Crystal & Symmetry & Theory & Result \\
\hline
Ag1 La2 Li5 Y4 & I4/mmm & PET-OMat-S (machine-learned potential) & Hill shear modulus 13.86 GPa; E_VRH 36.39 GPa; highest zone-center phonon frequency of the computed cell 320.1 cm⁻¹; formation energy referenced to the P4/mmm phases of LaY2Ag3 and LaY2Li3 -9.726 meV atom⁻¹; ν_H 0.313; polycrystalline longitudinal sound velocity 3.547 km/s \\
CsRb3Pd2H8 & P-4 & SevenNet-l3i5 (machine-learned potential) & Hill shear modulus 5.11 GPa; E_VRH 13.62 GPa; highest zone-center phonon frequency of the computed cell 1909 cm⁻¹; formation energy referenced to the P42/mnm phases of Cs2PdH4 and Rb2PdH4 2.517 meV atom⁻¹; ν_H 0.333; polycrystalline longitudinal sound velocity 2.531 km/s \\
Cd2Hg2SSe3 & Amm2 & PBEsol & Hill shear modulus 14.84 GPa; E_VRH 40.78 GPa; highest zone-center phonon frequency of the computed cell 260.2 cm⁻¹; formation energy referenced to the Amm2 phases of Cd4SSe3 and Hg4SSe3 3.554 meV atom⁻¹; ν_H 0.374; polycrystalline longitudinal sound velocity 3.313 km/s \\
Cr2 Fe1 Pt1 Zr8 & C222 & MACE-MPA-0 (machine-learned potential) & Hill shear modulus 17.10 GPa; E_VRH 48.63 GPa; highest zone-center phonon frequency of the computed cell 185.7 cm⁻¹; formation energy referenced to the C222 phases of Zr8Fe3Pt and Zr8Cr3Pt -1.429 meV atom⁻¹; ν_H 0.422; polycrystalline longitudinal sound velocity 4.084 km/s \\
Al1 Co3 Sc2 & P63/mmc & MACE-MPA-0 (machine-learned potential) & Hill shear modulus 34.89 GPa; E_VRH 95.35 GPa; c11 204.7 GPa; c12 85.65 GPa; c13 82.93 GPa; c33 165.8 GPa \\
Au1 Co1 Sn4 & P4/mmm & MACE-MPA-0 (machine-learned potential) & Hill shear modulus 22.19 GPa; E_VRH 60.78 GPa; c11 107.8 GPa; c12 63.01 GPa; c13 56.97 GPa; c33 131.7 GPa \\
Ca1 Cu1 Mg5 Zn1 & Imm2 & PET-OMat-S (machine-learned potential) & Hill shear modulus 16.50 GPa; E_VRH 43.19 GPa; highest zone-center phonon frequency of the computed cell 271.9 cm⁻¹; ν_H 0.308; polycrystalline longitudinal sound velocity 4.695 km/s; S-wave velocity of the polycrystalline material 2.471 km/s \\
Al4 As2 P1 Sb1 & I-42m & MACE-MPA-0 (machine-learned potential) & Hill shear modulus 35.89 GPa; E_VRH 93.19 GPa; c11 108.5 GPa; c12 59.97 GPa; c13 62.51 GPa; c33 105.8 GPa \\
normal spinel Mg2SnO4 & Fd-3m & r2SCAN & Hill shear modulus 74.34 GPa; E_VRH 193.2 GPa; c11 217.8 GPa; c12 132.1 GPa; c44 107.5 GPa; ν_H 0.300 \\
Ag1 S1 Se2 Sr1 Y1 & Cmcm & PET-OMat-S+D3(BJ) (machine-learned potential) & Hill shear modulus 31.10 GPa; E_VRH 78.51 GPa; ν_H 0.262; polycrystalline longitudinal sound velocity 4.168 km/s; S-wave velocity of the polycrystalline material 2.366 km/s; Debye temperature from elastic wave velocities 272.9 K \\
Mg8 S8 Se1 Te1 Zn2 & Cm & MACE-MPA-0 (machine-learned potential) & Hill shear modulus 18.49 GPa; E_VRH 49.71 GPa; highest zone-center phonon frequency of the computed cell 381.1 cm⁻¹; formation energy referenced to the R3m phases of Mg4ZnS4Se and Mg4ZnS4Te 2.641 meV atom⁻¹; ν_H 0.344; polycrystalline longitudinal sound velocity 5.334 km/s \\
Ca1 O8 V2 Zr1 & I-4m2 & r2SCAN & Hill shear modulus 57.79 GPa; E_VRH 153.5 GPa; c11 266.0 GPa; c12 55.89 GPa; c13 91.87 GPa; c33 349.2 GPa \\
Sc3Ir2Co & P-3m1 & MACE-MPA-0 (machine-learned potential) & Hill shear modulus 68.83 GPa; E_VRH 179.2 GPa; c11 243.0 GPa; c12 106.6 GPa; c13 103.7 GPa; c33 244.4 GPa \\
Ca3SnSe4 & Pm-3m & PET-MAD-S 1.6 (machine-learned potential) & Hill shear modulus 32.63 GPa; E_VRH 81.41 GPa; highest zone-center phonon frequency of the computed cell 180.7 cm⁻¹; formation energy referenced to the Fm-3m phases of SnSe and CaSe 3.357 meV atom⁻¹; ν_H 0.247; polycrystalline longitudinal sound velocity 4.730 km/s \\
Bi1 In1 S3 & Pnma & PET-MAD-S 1.6 (machine-learned potential) & Hill shear modulus 18.30 GPa; E_VRH 46.65 GPa; ν_H 0.275; polycrystalline longitudinal sound velocity 3.221 km/s; S-wave velocity of the polycrystalline material 1.795 km/s; Debye temperature from elastic wave velocities 204.7 K \\
Mg4 Pt1 Sn1 & R-3m & PET-MAD-S 1.6 (machine-learned potential) & Hill shear modulus 24.30 GPa; E_VRH 63.59 GPa; c11 91.93 GPa; c12 36.32 GPa; c13 37.21 GPa; c33 92.74 GPa \\